Computed values

Within transition-state theory on HSE06-D3(BJ)//r2SCAN+rVV10, the reaction Mo(CO)6 → Mo(CO)5* + CO at a full inhibitor layer of bis(dimethylamino)dimethylsilane (bound by SiMe2(NMe2)2 + H* → SiC4H12N* + C2H7N; 2.1 per nm²) on amorphous SiO2 with 4.1 OH per nm² (1.45 nm² cell, gas at 10 Pa) (remark: not checked against measurements; one patch of a glass that a learned potential made; the slab has a lower form; with estimated vibrations) is found to have a log10 of the net rate per site in s⁻¹, ignoring competing reactions (150 °C) of -13.2, a log10 of the net rate per site in s⁻¹, ignoring competing reactions (250 °C) of -10.7 and a log10 of the net rate per site in s⁻¹, ignoring competing reactions (350 °C) of -8.9.